Computed values

Within Boltzmann equation in r²SCAN+rVV10, MgCaSe2 (#166) (temperature: 300) is found to have an isotropic average of the lattice thermal conductivity tensor at 300 K (Boltzmann transport, r2SCAN meta-GGA) of 6.56 W/mK, a lowest directional κL at 300 K (r2SCAN+vdW) of 6.10 W/mK, a ratio of largest to smallest principal lattice thermal conductivity at 300 K from the phonon Boltzmann equation at the r²SCAN level of 1.22, a mean relative phonon linewidth at 300 K (BTE, r2SCAN) of 1.90 % and a ratio of coherence conductivity κc to total lattice thermal conductivity κL at 300 K (BTE with the r2SCAN functional) of 3.00 %.
Within Boltzmann equation in r²SCAN, PdZnO2 (#131) (temperature: 300) is found to have an isotropic average of the lattice thermal conductivity tensor at 300 K (Boltzmann transport, r2SCAN meta-GGA) of 33.98 W/mK, a worst-direction phonon thermal conductivity kph at 300 K (Boltzmann transport, r2SCAN) of 18.02 W/mK, a ratio of largest to smallest principal lattice thermal conductivity at 300 K from the phonon Boltzmann equation at the r²SCAN level of 2.33, a mean relative phonon linewidth at 300 K (BTE, r2SCAN) of 0.59 % and a ratio of coherence conductivity κc to total lattice thermal conductivity κL at 300 K (BTE with the r2SCAN functional) of 0.64 %.
Within Boltzmann equation in r²SCAN+rVV10, AlSi8As (R3m) (temperature: 300, grain: 20) is found to have an isotropic average of the lattice thermal conductivity tensor at 300 K (Boltzmann transport, r2SCAN meta-GGA) of 63.95 W/mK, a worst-direction phonon thermal conductivity kph at 300 K (Boltzmann transport, r2SCAN) of 33.12 W/mK, a ratio of largest to smallest principal lattice thermal conductivity at 300 K from the phonon Boltzmann equation at the r²SCAN level of 2.40, a mean relative phonon linewidth at 300 K (BTE, r2SCAN) of 0.33 %, a ratio of coherence conductivity κc to total lattice thermal conductivity κL at 300 K (BTE with the r2SCAN functional) of 0.26 % and a direction-averaged lattice thermal conductivity κL for 20 nm grains at 300 K from dispersion-corrected r2SCAN of 9.47 W/mK.
Within Boltzmann equation in r²SCAN, ZrBa4As4 (#14) (temperature: 300) is found to have an isotropic average of the lattice thermal conductivity tensor at 300 K (Boltzmann transport, r2SCAN meta-GGA) of 0.60 W/mK, a worst-direction phonon thermal conductivity kph at 300 K (Boltzmann transport, r2SCAN) of 0.55 W/mK, a ratio of largest to smallest principal lattice thermal conductivity at 300 K from the phonon Boltzmann equation at the r²SCAN level of 1.13, a mode-averaged phonon linewidth normalized by frequency at 300 K with the r2SCAN meta-GGA of 2.5 % and a proportion of the phonon thermal conductivity due to interband tunnelling at 300 K in r2SCAN of 31 %.
Within Boltzmann equation in r²SCAN, Gd2O3 (gadolinium sesquioxide) (#167) (temperature: 300) (remark: without scattering by spins) is found to have an isotropic average of the lattice thermal conductivity tensor at 300 K (Boltzmann transport, r2SCAN meta-GGA) of 10.29 W/mK, a lowest directional κL at 300 K (r2SCAN) of 9.10 W/mK and a ratio of largest to smallest principal lattice thermal conductivity at 300 K from the phonon Boltzmann equation at the r²SCAN level of 1.19. When Gd2O3 (Ia-3) is measured, the thermal conductivity is 0.1 W/(cm K), or 10 W/(m K).
Within Boltzmann equation in r²SCAN, CuAu-ordered AlGaN2 (#115) (temperature: 300, grain: 20) is found to have an isotropic average of the lattice thermal conductivity tensor at 300 K (Boltzmann transport, r2SCAN meta-GGA) of 145.18 W/mK, a worst-direction phonon thermal conductivity kph at 300 K (Boltzmann transport, r2SCAN) of 118.57 W/mK, a ratio of largest to smallest principal lattice thermal conductivity at 300 K from the phonon Boltzmann equation at the r²SCAN level of 1.34, a mean relative phonon linewidth at 300 K (BTE, r2SCAN) of 0.30 %, a ratio of coherence conductivity κc to total lattice thermal conductivity κL at 300 K (BTE with the r2SCAN functional) of 0.00 % and a r2SCAN orientationally averaged lattice thermal conductivity κ_lat for 20 nm grains at 300 K of 18.1 W/mK.
alpha-trigermanium tetranitride (temperature: 300) was studied in Boltzmann equation in r²SCAN, where its isotropic average of the lattice thermal conductivity tensor at 300 K (Boltzmann transport, r2SCAN meta-GGA) equals 45.78 W/mK, its worst-direction phonon thermal conductivity kph at 300 K (Boltzmann transport, r2SCAN) equals 39.06 W/mK, its ratio of largest to smallest principal lattice thermal conductivity at 300 K from the phonon Boltzmann equation at the r²SCAN level equals 1.52, its mean relative phonon linewidth at 300 K (BTE, r2SCAN) equals 0.21 % and its ratio of coherence conductivity κc to total lattice thermal conductivity κL at 300 K (BTE with the r2SCAN functional) equals 0.79 %.
Within Boltzmann equation in r²SCAN+rVV10, AlBe4Ir (#216) (temperature: 300, grain: 20) is found to have an isotropic average of the lattice thermal conductivity tensor at 300 K (Boltzmann transport, r2SCAN meta-GGA) of 30.30 W/mK, a worst-direction phonon thermal conductivity kph at 300 K (Boltzmann transport, r2SCAN) of 30.30 W/mK, a ratio of largest to smallest principal lattice thermal conductivity at 300 K from the phonon Boltzmann equation at the r²SCAN level of 1.00, a mean relative phonon linewidth at 300 K (BTE, r2SCAN) of 0.60 %, a ratio of coherence conductivity κc to total lattice thermal conductivity κL at 300 K (BTE with the r2SCAN functional) of 0.98 % and a direction-averaged lattice thermal conductivity κL for 20 nm grains at 300 K from dispersion-corrected r2SCAN of 8.3 W/mK.
Within Boltzmann equation in r²SCAN+rVV10, SnCs2Te3 (#14) (temperature: 300) is found to have an isotropic average of the lattice thermal conductivity tensor at 300 K (Boltzmann transport, r2SCAN meta-GGA) of 0.19 W/mK, a worst-direction phonon thermal conductivity kph at 300 K (Boltzmann transport, r2SCAN) of 0.17 W/mK, a ratio of largest to smallest principal lattice thermal conductivity at 300 K from the phonon Boltzmann equation at the r²SCAN level of 1.28, a mode-averaged phonon linewidth normalized by frequency at 300 K in r2SCAN with van der Waals corrections of 7.0 % and a wave-like tunneling fraction of the lattice thermal conductivity at 300 K from r2SCAN with van der Waals corrections of 61 %.
Within Boltzmann equation in r²SCAN, BeSiO3 (R-3c) (temperature: 300) is found to have an isotropic average of the lattice thermal conductivity tensor at 300 K (Boltzmann transport, r2SCAN meta-GGA) of 17.09 W/mK, a lowest directional κL at 300 K (r2SCAN) of 15.7 W/mK, a ratio of largest to smallest principal lattice thermal conductivity at 300 K from the phonon Boltzmann equation at the r²SCAN level of 1.28, a mean relative phonon linewidth at 300 K (BTE, r2SCAN) of 6.33 % and a ratio of coherence conductivity κc to total lattice thermal conductivity κL at 300 K (BTE with the r2SCAN functional) of 6.20 %.
TmHO (#216) (temperature: 300) was studied in Boltzmann equation in r²SCAN, where its isotropic average of the lattice thermal conductivity tensor at 300 K (Boltzmann transport, r2SCAN meta-GGA) equals 37.02 W/mK, its lowest directional κL at 300 K (r2SCAN) equals 37.0 W/mK, its ratio of largest to smallest principal lattice thermal conductivity at 300 K from the phonon Boltzmann equation at the r²SCAN level equals 1.00, its mean relative phonon linewidth at 300 K (BTE, r2SCAN) equals 0.87 % and its ratio of coherence conductivity κc to total lattice thermal conductivity κL at 300 K (BTE with the r2SCAN functional) equals 0.23 %.
BeLa2GeO6 (#5) (temperature: 300) was studied in Boltzmann equation in r²SCAN, where its isotropic average of the lattice thermal conductivity tensor at 300 K (Boltzmann transport, r2SCAN meta-GGA) equals 12.10 W/mK, its lowest directional κL at 300 K (r2SCAN) equals 4.99 W/mK, its lattice thermal conductivity anisotropy κ_max/κ_min at 300 K (r2SCAN) equals 3.2, its mode-averaged phonon linewidth normalized by frequency at 300 K with the r2SCAN meta-GGA equals 1.4 % and its ratio of coherence conductivity κc to total lattice thermal conductivity κL at 300 K (BTE with the r2SCAN functional) equals 2.54 %.
Within Boltzmann equation in r²SCAN, Al4HfC4 (#186) (temperature: 300) is found to have an isotropic average of the lattice thermal conductivity tensor at 300 K (Boltzmann transport, r2SCAN meta-GGA) of 18.10 W/mK, a lowest directional κL at 300 K (r2SCAN) of 7.71 W/mK, a lattice thermal conductivity anisotropy κ_max/κ_min at 300 K (r2SCAN) of 3, a mode-averaged phonon linewidth normalized by frequency at 300 K with the r2SCAN meta-GGA of 1.0 % and a ratio of coherence conductivity κc to total lattice thermal conductivity κL at 300 K (BTE with the r2SCAN functional) of 1.17 %.
Within Boltzmann equation in r²SCAN, Ga2MgGeN4 (#121) (temperature: 300) is found to have an isotropic average of the lattice thermal conductivity tensor at 300 K (Boltzmann transport, r2SCAN meta-GGA) of 91.35 W/mK, a lowest directional κL at 300 K (r2SCAN) of 91.0 W/mK, a ratio of largest to smallest principal lattice thermal conductivity at 300 K from the phonon Boltzmann equation at the r²SCAN level of 1.01, a mean relative phonon linewidth at 300 K (BTE, r2SCAN) of 0.41 % and a ratio of coherence conductivity κc to total lattice thermal conductivity κL at 300 K (BTE with the r2SCAN functional) of 0.13 %.
Nb2TaNa3O6 (#194) (temperature: 300) was studied in Boltzmann equation in r²SCAN, where its isotropic average of the lattice thermal conductivity tensor at 300 K (Boltzmann transport, r2SCAN meta-GGA) equals 28.13 W/mK, its mode-averaged phonon linewidth normalized by frequency at 300 K with the r2SCAN meta-GGA equals 0.9 % and its ratio of coherence conductivity κc to total lattice thermal conductivity κL at 300 K (BTE with the r2SCAN functional) equals 0.85 %.
Ga2GeTe2 (#160) (temperature: 300) was studied in Boltzmann equation in r²SCAN+rVV10, where its isotropic average of the lattice thermal conductivity tensor at 300 K (Boltzmann transport, r2SCAN meta-GGA) equals 11.21 W/mK, its mean relative phonon linewidth at 300 K (BTE, r2SCAN) equals 0.58 % and its ratio of coherence conductivity κc to total lattice thermal conductivity κL at 300 K (BTE with the r2SCAN functional) equals 0.42 %.
SnPbGe2Te4 (#160) (temperature: 300) was studied in Boltzmann equation in r²SCAN+rVV10, where its isotropic average of the lattice thermal conductivity tensor at 300 K (Boltzmann transport, r2SCAN meta-GGA) equals 1.03 W/mK, its worst-direction phonon thermal conductivity kph at 300 K (Boltzmann transport, r2SCAN) equals 0.77 W/mK, its ratio of largest to smallest principal lattice thermal conductivity at 300 K from the phonon Boltzmann equation at the r²SCAN level equals 1.50, its mean relative phonon linewidth at 300 K (BTE, r2SCAN) equals 3.87 % and its ratio of coherence conductivity κc to total lattice thermal conductivity κL at 300 K (BTE with the r2SCAN functional) equals 22.31 %.
Within Boltzmann equation in r²SCAN, AlCsSeS (#9) (temperature: 300) is found to have an isotropic average of the lattice thermal conductivity tensor at 300 K (Boltzmann transport, r2SCAN meta-GGA) of 0.95 W/mK, a worst-direction phonon thermal conductivity kph at 300 K (Boltzmann transport, r2SCAN) of 0.32 W/mK, a ratio of largest to smallest principal lattice thermal conductivity at 300 K from the phonon Boltzmann equation at the r²SCAN level of 6.82, a mode-averaged phonon linewidth normalized by frequency at 300 K with the r2SCAN meta-GGA of 4.1 % and a proportion of the phonon thermal conductivity due to interband tunnelling at 300 K in r2SCAN of 9.00 %.
InCdSbTe (#160) (temperature: 300) was studied in Boltzmann equation in r²SCAN, where its isotropic average of the lattice thermal conductivity tensor at 300 K (Boltzmann transport, r2SCAN meta-GGA) equals 6.00 W/mK, its worst-direction phonon thermal conductivity kph at 300 K (Boltzmann transport, r2SCAN) equals 5.87 W/mK, its ratio of largest to smallest principal lattice thermal conductivity at 300 K from the phonon Boltzmann equation at the r²SCAN level equals 1.03, its mode-averaged phonon linewidth normalized by frequency at 300 K with the r2SCAN meta-GGA equals 1.6 % and its ratio of coherence conductivity κc to total lattice thermal conductivity κL at 300 K (BTE with the r2SCAN functional) equals 0.97 %.
spinel Rh2MgO4 (temperature: 300) was studied in Boltzmann equation in r²SCAN, where its isotropic average of the lattice thermal conductivity tensor at 300 K (Boltzmann transport, r2SCAN meta-GGA) equals 56.03 W/mK, its worst-direction phonon thermal conductivity kph at 300 K (Boltzmann transport, r2SCAN) equals 56.03 W/mK, its ratio of largest to smallest principal lattice thermal conductivity at 300 K from the phonon Boltzmann equation at the r²SCAN level equals 1.00, its mean relative phonon linewidth at 300 K (BTE, r2SCAN) equals 0.46 % and its ratio of coherence conductivity κc to total lattice thermal conductivity κL at 300 K (BTE with the r2SCAN functional) equals 0.70 %.
Within Boltzmann equation in r²SCAN+rVV10, Al5Sb3Te3 (Pmm2) (temperature: 300) is found to have an isotropic average of the lattice thermal conductivity tensor at 300 K (Boltzmann transport, r2SCAN meta-GGA) of 8.48 W/mK, a lowest directional κL at 300 K (r2SCAN+vdW) of 5.58 W/mK, a lattice thermal conductivity anisotropy κ_max/κ_min at 300 K (dispersion-corrected r2SCAN) of 2.3, a mode-averaged phonon linewidth normalized by frequency at 300 K in r2SCAN with van der Waals corrections of 0.5 % and a ratio of coherence conductivity κc to total lattice thermal conductivity κL at 300 K (BTE with the r2SCAN functional) of 0.94 %.
SnIn3Ni4Zr4Li3 (#160) (temperature: 300) was studied in Boltzmann equation in r²SCAN, where its isotropic average of the lattice thermal conductivity tensor at 300 K (Boltzmann transport, r2SCAN meta-GGA) equals 7.52 W/mK, its worst-direction phonon thermal conductivity kph at 300 K (Boltzmann transport, r2SCAN) equals 7.48 W/mK, its ratio of largest to smallest principal lattice thermal conductivity at 300 K from the phonon Boltzmann equation at the r²SCAN level equals 1.02, its mean relative phonon linewidth at 300 K (BTE, r2SCAN) equals 0.49 % and its ratio of coherence conductivity κc to total lattice thermal conductivity κL at 300 K (BTE with the r2SCAN functional) equals 2.36 %.
Within Boltzmann equation in r²SCAN, WO3 (tungstia) (#27) (temperature: 300) is found to have an isotropic average of the lattice thermal conductivity tensor at 300 K (Boltzmann transport, r2SCAN meta-GGA) of 3.77 W/mK, a worst-direction phonon thermal conductivity kph at 300 K (Boltzmann transport, r2SCAN) of 2.41 W/mK, a ratio of largest to smallest principal lattice thermal conductivity at 300 K from the phonon Boltzmann equation at the r²SCAN level of 2.62, a mean relative phonon linewidth at 300 K (BTE, r2SCAN) of 2.54 % and a ratio of coherence conductivity κc to total lattice thermal conductivity κL at 300 K (BTE with the r2SCAN functional) of 21.24 %.
Within Boltzmann equation in r²SCAN+rVV10, TlSe-type thallium indium selenide (temperature: 300) is found to have an isotropic average of the lattice thermal conductivity tensor at 300 K (Boltzmann transport, r2SCAN meta-GGA) of 0.75 W/mK, a worst-direction phonon thermal conductivity kph at 300 K (Boltzmann transport, r2SCAN) of 0.39 W/mK, a ratio of largest to smallest principal lattice thermal conductivity at 300 K from the phonon Boltzmann equation at the r²SCAN level of 3.84, a mean relative phonon linewidth at 300 K (BTE, r2SCAN) of 6.10 % and a ratio of coherence conductivity κc to total lattice thermal conductivity κL at 300 K (BTE with the r2SCAN functional) of 12.00 %.
Ba3LaB3O9 (#148) (temperature: 300) was studied in Boltzmann equation in r²SCAN, where its isotropic average of the lattice thermal conductivity tensor at 300 K (Boltzmann transport, r2SCAN meta-GGA) equals 0.80 W/mK, its worst-direction phonon thermal conductivity kph at 300 K (Boltzmann transport, r2SCAN) equals 0.74 W/mK, its ratio of largest to smallest principal lattice thermal conductivity at 300 K from the phonon Boltzmann equation at the r²SCAN level equals 1.27, its mean relative phonon linewidth at 300 K (BTE, r2SCAN) equals 6.85 % and its ratio of coherence conductivity κc to total lattice thermal conductivity κL at 300 K (BTE with the r2SCAN functional) equals 46.06 %.
Within Boltzmann equation in r²SCAN, GaO (gallium(II) oxide) (#84) (temperature: 300) is found to have an isotropic average of the lattice thermal conductivity tensor at 300 K (Boltzmann transport, r2SCAN meta-GGA) of 26.49 W/mK, a lowest directional κL at 300 K (r2SCAN) of 17.19 W/mK, a lattice thermal conductivity anisotropy κ_max/κ_min at 300 K (r2SCAN) of 2.6, a mode-averaged phonon linewidth normalized by frequency at 300 K with the r2SCAN meta-GGA of 0.6 % and a ratio of coherence conductivity κc to total lattice thermal conductivity κL at 300 K (BTE with the r2SCAN functional) of 0.37 %.
Within Boltzmann equation in r²SCAN, PaBeCSb (P4/nmm) (temperature: 300) is found to have an isotropic average of the lattice thermal conductivity tensor at 300 K (Boltzmann transport, r2SCAN meta-GGA) of 9.13 W/mK, a lowest directional κL at 300 K (r2SCAN) of 1.57 W/mK, a lattice thermal conductivity anisotropy κ_max/κ_min at 300 K (r2SCAN) of 8.2, a mode-averaged phonon linewidth normalized by frequency at 300 K with the r2SCAN meta-GGA of 1.1 % and a ratio of coherence conductivity κc to total lattice thermal conductivity κL at 300 K (BTE with the r2SCAN functional) of 1.13 %.
stannite-type HgCu2SiTe4 (temperature: 300) was studied in Boltzmann equation in r²SCAN+rVV10, where its isotropic average of the lattice thermal conductivity tensor at 300 K (Boltzmann transport, r2SCAN meta-GGA) equals 2.59 W/mK, its worst-direction phonon thermal conductivity kph at 300 K (Boltzmann transport, r2SCAN) equals 2.14 W/mK, its ratio of largest to smallest principal lattice thermal conductivity at 300 K from the phonon Boltzmann equation at the r²SCAN level equals 1.32, its mean relative phonon linewidth at 300 K (BTE, r2SCAN) equals 2.14 % and its ratio of coherence conductivity κc to total lattice thermal conductivity κL at 300 K (BTE with the r2SCAN functional) equals 3.22 %.
Within Boltzmann equation in r²SCAN+rVV10, Ga2Se3 (gallium sesquiselenide) (#12) (temperature: 300) (remark: relaxed again to a c axis 13% shorter than its try's) is found to have an isotropic average of the lattice thermal conductivity tensor at 300 K (Boltzmann transport, r2SCAN meta-GGA) of 2.58 W/mK, a worst-direction phonon thermal conductivity kph at 300 K (Boltzmann transport, r2SCAN) of 0.72 W/mK, a ratio of largest to smallest principal lattice thermal conductivity at 300 K from the phonon Boltzmann equation at the r²SCAN level of 5.20, a mean relative phonon linewidth at 300 K (BTE, r2SCAN) of 1.37 % and a ratio of coherence conductivity κc to total lattice thermal conductivity κL at 300 K (BTE with the r2SCAN functional) of 2.80 %. When Ga2Se3 (sphalerite, F-43m) is measured, the thermal conductivity is 0.51 W/(m K) (300 K, lattice part).
Within Boltzmann equation in r²SCAN, MgAs2 (I4122) (temperature: 300) is found to have an isotropic average of the lattice thermal conductivity tensor at 300 K (Boltzmann transport, r2SCAN meta-GGA) of 7.34 W/mK, a lowest directional κL at 300 K (r2SCAN) of 6.31 W/mK, a lattice thermal conductivity anisotropy κ_max/κ_min at 300 K (r2SCAN) of 1.5, a mode-averaged phonon linewidth normalized by frequency at 300 K with the r2SCAN meta-GGA of 0.8 % and a ratio of coherence conductivity κc to total lattice thermal conductivity κL at 300 K (BTE with the r2SCAN functional) of 1.18 %.
ZrSnO4 (Cmmm) (temperature: 300) was studied in Boltzmann equation in r²SCAN, where its isotropic average of the lattice thermal conductivity tensor at 300 K (Boltzmann transport, r2SCAN meta-GGA) equals 29.45 W/mK, its worst-direction phonon thermal conductivity kph at 300 K (Boltzmann transport, r2SCAN) equals 23.70 W/mK, its ratio of largest to smallest principal lattice thermal conductivity at 300 K from the phonon Boltzmann equation at the r²SCAN level equals 1.66, its mean relative phonon linewidth at 300 K (BTE, r2SCAN) equals 1.30 % and its ratio of coherence conductivity κc to total lattice thermal conductivity κL at 300 K (BTE with the r2SCAN functional) equals 1.00 %.
Mg2NbO2F3 (P2/m) (temperature: 300) was studied in Boltzmann equation in r²SCAN, where its isotropic average of the lattice thermal conductivity tensor at 300 K (Boltzmann transport, r2SCAN meta-GGA) equals 13.73 W/mK, its lowest directional κL at 300 K (r2SCAN) equals 4.30 W/mK, its lattice thermal conductivity anisotropy κ_max/κ_min at 300 K (r2SCAN) equals 5.4, its mode-averaged phonon linewidth normalized by frequency at 300 K with the r2SCAN meta-GGA equals 1.0 % and its ratio of coherence conductivity κc to total lattice thermal conductivity κL at 300 K (BTE with the r2SCAN functional) equals 5.69 %.